With rev-vdW-DF2, we obtain for an ordered monolayer of the phosphonic acid C6H7O3P (R-PO(OH)2 → RPO3H* + H*, R = phenyl, H* on a surface anion) on bare α-Al2O3(1-102) (4.11 molecules per nm², 2 per cell) (remark: protons moved, so the layer isn't quite the equation's product) an average number of molecule–surface bonds of 2 per molecule and an average distance from the adsorbate's O to the surface Al atoms it is bonded to of 1.85 Å.